KCr3S5 (space group P21/m)
functional: GGA-PBE
net moment: 0.0 μB/atom

BeTiO<sub>3</sub> (space group Fddd, no. 70)
functional: r2SCAN meta-GGA
net moment: 0.0 μB/atom

Cs<sub>2</sub>TiF<sub>6</sub> (space group Fm-3m, no. 225)
functional: PBE0
net moment: 0.0 μB/atom

LiF·2H<sub>2</sub>O (space group Pna2<sub>1</sub>, no. 33)
functional: r2SCAN+rVV10
net moment: 0.0 μB/atom

MgAlH<sub>4</sub>(BH<sub>4</sub>) (space group P2, no. 3)
functional: r2SCAN+rVV10
net moment: 0.0 μB/atom

CeB<sub>2</sub> (space group P6/mmm, no. 191)
functional: r2SCAN meta-GGA
net moment: 0.0 μB/atom

natisite-type Li<sub>2</sub>TiGeO<sub>5</sub>
functional: r2SCAN meta-GGA
net moment: 0.0 μB/atom

RaFeSi<sub>2</sub>O<sub>6</sub> (space group P4/mmm, no. 123)
functional: r2SCAN+U
net moment: 0.0 μB/atom